Task: estimate the rev-vdW-DF2//r2SCAN+rVV10 result for Mo(CO)6 adsorbed on a full inhibitor layer of isopropanol (bound by iPrOH → C3H7O* + ½ H2; 4.0 per nm²) on bare W(110) surface (surface cell area 1.48 nm²) (remark: not checked against measurements; it binds more strongly between the inhibitors).
Answer: molecular adsorption energy, E(surface + molecule) − E(surface) − E(molecule) -0.33 eV

Q: What does ωB97M-V//ωB97X-D3(BJ) give for the gas-phase dissociative electron attachment e⁻ + AsPhCl2 → AsCl2⁻ + Ph (remark: not checked against measurements; a ground state's spin is unsure)?
A: The thermodynamic threshold (T = 0 K) is 1.33 eV.

Q: What does DFT-r2SCAN give for interstitial F in amorphous In-Ga oxide (In:Ga = 1:2) (at a site where it rests at charge -1 as a fluoride ion, with F bonded to Ga at 1.95 Å, In at 2.13 Å, Fermi level at the conduction band minimum, against ½F2) (remark: a learned potential made the glass; not checked against measurements; one site in one model)?
A: The E_form, charge state -1 is -2.87 eV.

Q: What does DFT-PBEsol give for Ruddlesden-Popper Ba3Ti2O7 (stress-free, space group Fmm2, the ideal Ruddlesden-Popper cell's axes a ≤ b) (remark: not checked against measurements; functionals disagree on how polar it is)?
A: The average Ti polar off-centering along a is 0.082 Å, the mean polar off-centring of titanium along the b axis is 0.082 Å and the c component of the average Ti polar displacement is 0.000 Å.